First-principles data

rVV10 gives NpH2 (Fm-3m) (remark: not the ground state) a net magnetization of 1.3 Bohr magnetons per atom.

LDA gives Rb₂LaInO₄ (P2/m) a hole effective mass m_h* harmonically averaged over directions of 1.458 m_e.

PBEsol gives BaNiPb₃ (I4mm) an E_form of -0.3 eV/atom.

CAM-B3LYP gives Ca₂ZrPdO₆ (Fm-3m) (using the Ba₂ZrPdO₆ cell parameters) a calculated band gap of 6.0 eV.

SCAN predicts that Ga₃Al₃N₄P₂ (P3m1) has a density of states within about 0.4 eV of the Fermi energy of 0.038 states/eV per atom.

SevenNet-l3i5+D3(BJ) (machine-learned potential) gives Mg₃SiS₂F₆ (P-3m1) an E_form of -2.5 eV/atom.

PBEsol predicts that Ga₃AuO₆ (P-1) has a density of 7.637 g/cm3, a mean distance to the closest neighbouring atom of 1.903 Å, an a of 3.083 Å, a b-axis length of 5.194 Å, a length of lattice vector c of 7.053 Å and an average first-shell bond length around the Ga site of 2.172 Å.

LDA predicts that Cd₃Hg₂Se₄Te (Imm2) has an E_form of -0.4 eV/atom.

PBEsol gives RhAs (rhodium monoarsenide) (Pnma) a density of states within about 0.2 eV of the Fermi energy of 0.473 states/eV per atom.

HSE06 gives Na₃Ba₃As₂Bi (P-62m) an a of 8.269 Å, a length of lattice vector c of 4.889 Å, a density of 4.816 g/cm3, a mean distance to the closest neighbouring atom of 3.262 Å, a minimum first-shell distance around Bi of 3.208 Å and a largest Bi–ligand distance in the first coordination shell of 3.561 Å.

HSE12 gives C11b Cr₂Al (uniaxially strained by +2% along [100], zero transverse strain) a calculated band gap of 0.0 eV.

PBEsol gives Au5YS4 (P-1) a hole effective mass m_h* harmonically averaged over directions of 0.712 m_e.

HSE06 gives Pt2NiAl4 (R-3m) a calculated band gap of 0.0 eV.

r2SCAN predicts that BaZn₂Si₂O₇ (Cmcm) (+4.5% shear, axes [100] and [001]) has a hole effective mass m_h* harmonically averaged over directions of 2.614 m_e, a median optical transition energy E_med of 11.94 eV, an energy difference ΔE with respect to the unstrained lattice of 4.740 meV atom⁻¹ and a τ_shear of 2.415 GPa.

PBEsol predicts that Ni₂CoAl₃ (Cmmm) has a calculated band gap of 0.0 eV.

r2SCAN predicts that Ag2C2N2TeSe (P3m1) has a V/N of 28 Å3/atom.